Simulation summary

| Crystal | System | Functional | Remark | Intrinsic coercive field from the path's steepest slope (forward) [MV/cm] | Intrinsic coercive field from the path's steepest slope (backward) [MV/cm] |
|---|---|---|---|---|---|
| wurtzite ZnO with Ca on 25% of the cation sites | (0001) film at +3% biaxial strain, one quasi-random Zn36Ca12O48 cell, uniform polarization reversal through the layered hexagonal structure | GGA-PBEsol | the same calculation in r2SCAN+rVV10 missed its lab check; real films switch at far lower fields | 11.6 | 11.1 |
| polar orthorhombic (Pca21) HfO₂ with Ca on 6.25% of the cation sites and compensating vacancies on 3.12% of the O sites | (001) layer under equibiaxial strain of 0%, one Hf₃₀Ca₂O₆₂ special quasi-random cell, domain-wall-free switching through Pbcm with oxygen displaced across the cation layers | LDA | the same calculation in r2SCAN+rVV10 missed its lab check; real films switch at far lower fields | 19.9 | 19.8 |
| ZrO₂ (polar orthorhombic, Pca2_1) with Sc on 6.25% of cation sites and O-site vacancies of which 1.56% of O sites are compensating and 3.12% uncompensated | stress-free, one SQS (Zr₃₀Sc₂O₆₁), homogeneous switching, polar layers become spacers and spacers become polar | LDA | the same calculation in r2SCAN+rVV10 missed its lab check; real films switch at far lower fields | 9.2 | 8.2 |
| wurtzite AlN with Zn on 8.33% of the cation sites and Hf on 8.33% of the cation sites | (0001) film at +1% biaxial strain, one quasi-random Al40Zn4Hf4N48 cell, uniform polarization reversal through the layered hexagonal structure | r²SCAN+rVV10 | this method missed its lab check; real films switch at far lower fields | 27.0 | 27.1 |
| As-doped wurtzite GaN (2.08% anion substitution) | stress: 0, cell: Ga₄₈N₄₇As, polarization switching: homogeneous, path: via layered hexagonal | r²SCAN | the same calculation in r2SCAN+rVV10 missed its lab check; real films switch at far lower fields | 37.1 | 37.2 |
| wurtzite AlN with Zn on 8.33% of the cation sites and Zr on 8.33% of the cation sites | (0001) film at -2% biaxial strain, one quasi-random Al40Zn4Zr4N48 cell, uniform polarization reversal through the layered hexagonal structure | GGA-PBEsol | the same calculation in r2SCAN+rVV10 missed its lab check; real films switch at far lower fields | 37.6 | 37.7 |
| polar orthorhombic (Pca21) HfO₂ with Gd on 6.25% of the cation sites and compensating vacancies on 1.56% of the O sites | -1% biaxially strained (001) film, disorder represented by a single Hf₃₀Gd₂O₆₃ SQS, concerted polarization flip along the tetragonal pathway | LDA | the same calculation in r2SCAN+rVV10 missed its lab check; the tetragonal structure is distorted; real films switch at far lower fields | 18.1 | 9.6 |
| polar orthorhombic (Pca21) ZrO₂ with Pr on 6.25% of the cation sites and compensating vacancies on 1.56% of the O sites | fully relaxed, one Zr₃₀Pr₂O₆₃ SQS, uniform shift-across (SA) switching path through Pbcm, O passing through the cation planes | GGA-PBEsol | the same calculation in r2SCAN+rVV10 missed its lab check; real films switch at far lower fields | 15.1 | 14.4 |
| polar orthorhombic (Pca21) HfO₂ with Sc on 6.25% of the cation sites and compensating vacancies on 1.56% of the O sites | -1% biaxially strained (001) film, disorder represented by a single Hf₃₀Sc₂O₆₃ SQS, concerted polarization flip along the tetragonal pathway | r²SCAN+rVV10 | this method missed its lab check; real films switch at far lower fields | 16.1 | 15.2 |
| polar orthorhombic (Pca21) Hf₀.₇₅Zr₀.₂₅O₂ with Ga on 6.25% of the cation sites and compensating vacancies on 1.56% of the O sites | unstressed, one Hf₂₃Zr₇Ga₂O₆₃ SQS, uniform polarization inversion, polar → tetragonal → reversed polar | GGA-PBEsol | the same calculation in r2SCAN+rVV10 missed its lab check; the tetragonal structure is distorted; real films switch at far lower fields | 9.8 | 7.2 |
| wurtzite AlN with Be on 4.17% of the cation sites and Ti on 4.17% of the cation sites | stress-free, one quasi-random Al44Be2Ti2N48 cell, uniform polarization reversal through the layered hexagonal structure | LDA | the same calculation in r2SCAN+rVV10 missed its lab check; real films switch at far lower fields | 23.8 | 23.3 |
| wurtzite Zn₀.₆₇Mg₀.₃₃O with 8.33% Ca on the cation sublattice | 0 GPa, one Zn₂₈Mg₁₆Ca₄O₄₈ quasirandom supercell, spatially uniform +P to −P switching through P6_3/mmc | GGA-PBEsol | the same calculation in r2SCAN+rVV10 missed its lab check; real films switch at far lower fields | 10.1 | 10.6 |